[r2SCAN] ZnSbF7 (space group Imma): absolute value of the nuclear quadrupole coupling constant of antimony = 170 MHz, position of the highest-frequency peak in the antimony NQR spectrum = 50.7 MHz
[HSE06] rubidium strontium antimonide (RbSrSb) (space group No. 62): theoretical lowest direct bandgap = 2.01 eV, theoretical SOC-corrected band gap = 1.92 eV, theoretical smallest direct gap including spin–orbit coupling (SOC) = 1.92 eV
[r2SCAN shifted to the HSE06 gap] zinc manganese gallium sulfide (ZnMnGa4S8) (space group No. 81): photon energy at which the direct absorption coefficient reaches 1 μm⁻¹ = 3.55 eV, theoretical optical absorption onset relative to E_g = 0.12 eV, photon energy at which the direct absorption coefficient reaches 10 μm⁻¹ = 4.21 eV, α_direct at λ = 589 nm = 0.00 per μm, ideal solar cell efficiency for a 0.5 μm thick absorber with direct absorption only = 1.1 %
[r2SCAN+U] rubidium lead neptunium bromide (RbPb2NpBr8) (space group No. 10): heat of formation = -1.49 eV per atom